Ta2IrAl5 (C2/m), +3.6% uniaxial strain along [010] by DFT-PBEsol → density of states within about 0.2 eV of the Fermi level 0.555 states/eV per atom, energy relative to the unstrained cell 12.33 meV/atom, uniaxial stress, positive in tension 6.701 GPa
Ti₃Pt₄Bi₄ (I4̄2m), (100) in-plane biaxial strain of -2% by evGW0@r2SCAN → calculated smallest direct gap 1.140 eV
Ti₄Cr₃C₂N₅ (R3m) by DFT-PBEsol → volume 9.0 Å³/atom
Mn₄Pd₄Ni (I4/mmm) by MACE-MPA-0 (machine-learned potential) → volume 15.0 Å³/atom